Calculated properties

Task: estimate the r2SCAN+rVV10 result for the band of the O-H stretch of OH bonded to Si (2 modes per cell) at the reacting site before the step O-H* + MoO2Cl2 → O-MoO2Cl* + HCl on OH/H-terminated Si(100)-(2×1) (one of each per dimer, all OH on the same side of the dimer row) (1.2 nm² cell).
Answer: harmonic band position averaged over modes with intensities as weights 3785 cm^-1, ν_anh (Morse estimate) 3596 cm^-1 and ν̃_harm with H replaced by ²H 2756 cm^-1

Q: What does r2SCAN+rVV10 give for the band of the umbrella of CH3 bonded to C (3 modes per cell) at the reacting site after the step N-H* + Hf(NEtMe)4 → N-Hf(NEtMe)3* + HNEtMe on α-cristobalite SiO2(101) surface with 4.9 NH2/nm² (1.6 nm² cell) (remark: such values missed their lab check in r2SCAN+rVV10; one of several forms of this termination; the product may have lower forms)?
A: The harmonic band position averaged over modes with intensities as weights is 1387 cm^-1.